Computed values

LDA predicts that rhombohedral Rh4BiP3S4 (space group R3) (P1 site ordering, fraction of unlike pairs = 50%) (remark: doubtful: it includes the strain energy of another functional's geometry) has a total-energy difference E − E(ordered R3) of -0.112 meV per atom.